formula, system, functional, remark, QCC C_Q for Zn-67 [MHz]
amorphous InGaZnO4 (cooled at 3 K/ps), "Zn atom (bonded to 4 O; 2.84 Å from the defect) at an O vacancy holding two H (charge 0; as two H on metals; the missing O was bonded to 1 In, 1 Ga and 1 Zn; nearest metals Zn at 2.1 Å, In at 2.1 Å, Zn at 2.7 Å, Ga at 3.0 Å and Ga at 3.1 Å)", LAK on r2SCAN geometries, such values missed their lab check; a learned potential made the glass, 22.1